DFT results

With WC, we obtain for a neutral C vacancy (next to 2 C and 2 Si) in C3Si in P-4m2 (under +1% of biaxial strain in the (001) plane, 32-atom cell) (remark: doubtful: the moment doesn't fit the electron count, so bands are partly filled on this k-mesh) a net spin moment of the cell of 1.196 μB and a largest spin moment on one atom of 0.144 μB.
Calculations on the PdTiSi2 (010) surface in P21/m (5.3 Å thick) with DFT (PBE) yield a mean distance to the nearest neighbour of 2.449 Å, a distance between the film's outermost nuclei of 4.123 Å and a shortest distance between two atoms of 2.360 Å.
With PET-OMat-S (machine-learned potential), we obtain for ordered PbS0.8Se0.2 in P-1 a volume of 27.6 Å³ per atom.
Calculations on a (100) film of Ti2WSi6 (about 8 Å thick ({001} on the underlying tetragonal axes)) with DFT (PBE) yield a calculated band gap of 0.00 eV.
Calculations on ordered Ti0.75Zr0.25O2 in Amm2 with vdW-DF-cx yield a calculated band gap of 2.78 eV.
Calculations on a neutral Si vacancy in willemite-II Si3N4 in I-43d (28-atom cell) with PBE+D3(BJ) yield a net spin moment of the cell of 4 μB and a largest spin moment on one atom of 0.615 μB.
With DFT (PBEsol), we obtain for the β-Ag2Se (100) surface (9.0 Å thick) an ionization potential of 5.42 eV.
With DFT (PBEsol), we obtain for the (001) surface of Na2S in Pnma (8.3 Å film) a mean distance to the nearest neighbour of 2.683 Å, a distance between the film's outermost nuclei of 6.663 Å and a shortest distance between two atoms of 2.642 Å.
In the lab, SnO2 (P42/mnm) shows a band gap of 3.7 eV (n-type). With HSE06@PBE, we obtain for the rutile SnO2 (001) surface in P42/mnm (6.4 Å thick) a calculated smallest direct gap of 2.444 eV.
Calculations on ordered Cd0.5Hg0.5Se0.25Te0.75 in Cm with PET-OMat-S+D3(BJ) (machine-learned potential) yield a bulk modulus of 40 GPa.
With DFT (PBEsol), we obtain for AlGaSc2In2N6 in Cm an energy of mixing from In2Ga3AlN6 and In2Sc3AlN6 in the Cm structure of 11.55 meV/atom.
Calculations on the ordered Mg0.2Zn0.8S0.2Se0.8 (11-20) surface in R3m (8.1 Å thick) with DFT (PBE) yield a calculated band gap of 2.08 eV.
Calculations on NiFeSi2 in Pmn21 with DFT (PBEsol) yield a lattice constant a of 2.918 Å, a lattice constant b of 5.286 Å, a lattice constant c of 5.959 Å, a density of 6.168 g/cm³, a mean distance to the nearest neighbour of 2.263 Å and a shortest distance between two atoms of 2.250 Å.
Calculations on Al3InN2AsP in Pm with DFT (PBE) yield a calculated band gap of 0.00 eV.
With rev-vdW-DF2, we obtain for Mo4S3Te2Se3 in Pm a hole mass (harmonic mean over directions) of 1.176 m_e and an energy of mixing from Mo4S3Te5 and Mo4S3Se5 in the Pm structure of 5.491 meV/atom.
In the lab, InTe (I4/mcm) shows a formation enthalpy of -17.2 kcal/mol (298 K). Calculations on InTe in Fm-3m with DFT (PBE) yield a formation energy of -0.30 eV per atom.
With DFT (PBE), we obtain for Si substituting for As in marcasite-type RuAs2 in Pnnm (1 in 16) (remark: doubtful: it includes the strain energy of another functional's geometry) a substitution energy of 0.70 eV.
With PBE+D3(BJ), we obtain for a sheet of AlAuSe2 in Pmn21 (2-layer-thick film) an ionization potential of 4.81 eV.
Calculations on a neutral Ga vacancy in SC16 GaAs in Pa-3 (32-atom cell, Ga-rich) with DFT (PBEsol) (remark: doubtful: it includes the strain energy of another functional's geometry) yield a formation energy of 2.12 eV.
Calculations on a neutral Al-on-Sc antisite (site 2 of 2) in Sc3AlN4 in C2/m (32-atom cell, from the pure elements) with DFT (LDA) (remark: doubtful: it includes the strain energy of another functional's geometry) yield a formation energy of 2.30 eV.
Experiment gives Fe (Im-3m) a mean surface energy of 2.1 J/m² (generally measured just below the melting point). Calculations on the (111) surface of bcc Fe in Im-3m (5.6 Å film) with PET-OMat-S (machine-learned potential) yield a surface energy of 2.77 J/m².
Calculations on a neutral vacancy on the Se sublattice in Bi2O2Se in I4/mmm (25-atom simulation cell, with respect to the elemental phases) with DFT (PBEsol) yield a formation energy of 2.62 eV.
Calculations on neutral interstitial P in ordered GaP0.75As0.25 in Amm2 (calculated in a cell of 32 atoms) with DFT (r2SCAN) yield a largest shift of a host atom of 0.782 Å.
Calculations on L12-ordered Au3Ag with PET-OMat-S (machine-learned potential) yield a shear modulus (Hill average) of 17.55 GPa, a Young's modulus (Hill average) of 50.25 GPa and an energy of mixing from Ag and Au in the Fm-3m structure of -57.42 meV/atom.